Within PBE, SiGa in F-43m is found to have a near-Fermi-level density of states (DOS, window half-width ≈ 0.2 eV) of 0.564 states/eV per atom and a ⟨vF⟩ of 7.822 10⁵ m/s.